Formula & Space group & Case & Method & Remark & Common logarithm of the vacancy content per matrix atom that puts half of the N in N–vacancy complexes at 100 °C & Common logarithm of the vacancy content per matrix atom that puts half of the N in N–vacancy complexes at 400 °C & Common logarithm of the vacancy content per matrix atom that puts half of the N in N–vacancy complexes at 800 °C \\
\hline
RuO2 & P42/mnm & nitrogen trapped by the ruthenium vacancy & PBEsol on rescaled r2SCAN geometries & not checked against measurements; run without spin, though r2SCAN would give the crystal moments & -36.1 & -19.9 & -12.3 \\
TiB2 & P6/mmm & nitrogen trapped by the boron vacancy & r2SCAN+rVV10 on rescaled r2SCAN geometries & not checked against measurements & -67.9 & -37.6 & -23.5 \\